First-principles data

## Na2LiInBr2Cl4 (space group P1)
GGA-PBEsol results
static dielectric constant: 6.7

## orthorhombic BeSiN2
r²SCAN results
static dielectric constant: 8.4

## ordered CuIn0.5Ga0.5S2 (space group #82)
GGA-PBEsol results
static dielectric constant: 10.1

## Sr3PbSe4 (space group P4/mmm), -0.5% biaxial strain in the (001) plane
GGA-PBEsol results
remark: doubtful
static dielectric constant: 33.2